Calculated properties

Al2OY4 in I4/mmm, (100) surface plane, 6.8 Å thin film; hybrid DFT (HSE06) (remark: doubtful: it includes the strain energy of another functional's geometry); surface energy σ 1.16 J/m²
CSScY in R3m, (11-20) surface plane, 7.1 Å thin film; hybrid DFT (HSE06); ionization potential (IP) 3.77 eV
1T-NbSe2, Y_Nb, 1 in every 9 substituted; r2SCAN+rVV10; substitutional energy -1.58 eV
CsVS2O8 in P-3, neutral O vacancy (2-fold site), 36-atom cell; DFT-PBEsol; calculated largest energy gap near the Fermi level 1.776 eV; calculated energy of the lowest unoccupied state relative to the highest occupied state 0.031 eV
Ge2O6Zr in P-31m; DFT-PBEsol; bulk modulus 225 GPa
LaSbO4 in C2/c, (001) surface, 4.1 Å film; hybrid DFT (HSE06); ionization potential (IP) 6.38 eV
Ga6Mg5Zn in Immm, In_Mg (site 1 of 3), 1 in every 15 substituted; DFT (r2SCAN); substitutional energy 0.52 eV
AsSe3Sn in R3m, isolated sheet, 1L; DFT (LDA); DOS within ~0.2 eV of EF 0.529 states/eV per atom
Fr2NaFeCl6 in Fm-3m, Mg substituting for Fe, 1 in 4; MS1; calculated largest energy gap near the Fermi level 1.519 eV; calculated energy of the lowest unoccupied state relative to the highest occupied state 0.000 eV
CoNi2PtSi5 in P3m1; DFT-PBEsol; DOS within ~0.2 eV of EF 0.383 states/eV per atom; Hill-averaged shear modulus GH 47.69 GPa; isotropic Young's modulus in the Voigt–Reuss–Hill (VRH) scheme 131.1 GPa; single-crystal elastic constant C11 239.3 GPa; single-crystal elastic constant C12 151.0 GPa; single-crystal elastic constant C13 137.8 GPa
ordered Hf0.25Zr0.75Sb0.5As0.5 in P3m1, neutral V_Zr (site 3 of 3), 32-atom supercell, referenced to the pure elements; r2SCAN+SOC (remark: doubtful: it includes the strain energy of another functional's geometry); formation energy E_f 2.81 eV
alpha-Cl2Mg in R-3m; rev-vdW-DF2; me* 0.37 m_e
Al2Hf2Ni3Pd in P3m1, (11-20) surface plane, 8.2 Å thin film; DFT-PBEsol; surface energy σ 2.18 J/m²
ordered In0.5Ga0.5NbO4 in P2; hybrid DFT (HSE06) (remark: doubtful: it includes the strain energy of another functional's geometry); E_mix (ref. InNbO4 and GaNbO4, both P2/c) 14.98 meV per atom
Ru3W in I4/mmm; DFT-PBEsol; volume per atom 13.9 Å³/atom
Sn2Si5C6Ge in P1, neutral Ge interstitial, 28-atom cell, from the pure elements; DFT (r2SCAN); formation energy E_f 5.92 eV
MgN4WZn2 in I-42m; PET-OMat-S (machine-learned potential); enthalpy of formation -0.52 eV atom⁻¹
cubic Laves phase Fe2Yb in Fd-3m, neutral V_Yb, supercell of 24 atoms; DFT (r2SCAN) (remark: doubtful); average outward relaxation of the first-neighbor shell around the defect -0.004 Å
Pt4Cu5Ge in P-1; PET-OMat-S (machine-learned potential); enthalpy of formation -0.22 eV atom⁻¹
HfTi3Pt6Ni6 in Fmm2; MACE-MPA-0 (machine-learned potential); enthalpy of formation -0.73 eV atom⁻¹
As2In6NP3 in Pm, neutral V_In (site 5 of 6), supercell of 24 atoms; DFT (r2SCAN); highest spin magnetic moment among all atomic sites 0.435 μB
SbYZr in I4/mmm; DFT-PBEsol; volume per atom 24.4 Å³/atom
Fe4Pd5 in I4/mmm; DFT-PBEsol; lattice constant a 7.968 Å; c 3.795 Å; D_calc 10.41 g/cm^3; average nearest-neighbor distance ⟨dNN⟩ 2.590 Å; separation of the closest pair of atoms 2.527 Å
AuIn2 in Fm-3m; DFT (LDA) (remark: doubtful: it includes the strain energy of another functional's geometry); enthalpy of formation -0.26 eV atom⁻¹ [observed: formation enthalpy = -18 kcal/mol (298.15 K)]
Ga3PdSr3 in P-1, neutral H_i, supercell of 28 atoms; DFT-PBEsol; DOS within ~0.4 eV of EF 0.686 states/eV per atom
CaCo2PSi in I4mm; r2SCAN+rVV10; enthalpy of formation -0.74 eV atom⁻¹
kesterite-type Cu2GeS4Zn, Na_Cu (site 1 of 2), 1 in every 10 substituted; DFT-PBEsol; substitutional energy -0.70 eV
BeGeTe4Tl2 in I-42m, (001) surface plane, 9.8 Å thin film; hybrid DFT (HSE06); calculated minimum direct energy gap 0.873 eV
Hf3Si2 in P4/mbm, (101) surface, 4.8 Å film; hybrid DFT (HSE06); DOS within ~0.2 eV of EF 0.510 states/eV per atom
CuMnSrTe3 in P21/m, (001) surface plane, 9.0 Å thin film; optPBE-vdW; magnetic moment per atom 0.69 Bohr magnetons per atom
ordered Cd0.6Zn0.4S0.6Te0.4 in Cm, (010) surface plane, 4.2 Å thin film; hybrid DFT (HSE06); average nearest-neighbor distance ⟨dNN⟩ 2.413 Å; geometric slab thickness excluding atomic radii 3.207 Å; separation of the closest pair of atoms 2.252 Å
Pt4AuCu in P4/mmm, (110) surface, 7.8 Å film; AM05 (remark: doubtful: it includes the strain energy of another functional's geometry); surface energy σ 2.15 J/m²